Sn2NiPtZr2 in R3m was studied in MACE-MPA-0 (machine-learned potential), where its lowest zone-center optical phonon frequency (negative if imaginary) equals 86.44 1/cm.

A nanosheet of PtPI (both in-plane lattice constants changed by +2%) was studied in DFT (PBE) (remark: doubtful), where its ionisation energy equals 4.43 eV.

Within DFT (PBEsol), RbCuTiN2 in P-4m2 is found to have a D_calc of 4.556 g/cm3, an average nearest-neighbor distance ⟨d_NN⟩ of 2.191 Å, a unit-cell edge length a of 3.572 Å, a unit-cell parameter c of 6.425 Å and a mean Ti-site bond distance (CN = 4) of 2.016 Å.

RuNiSi in F-43m was studied in DFT (r2SCAN), where its lowest zone-center optical phonon frequency (negative if imaginary) equals 221.4 1/cm.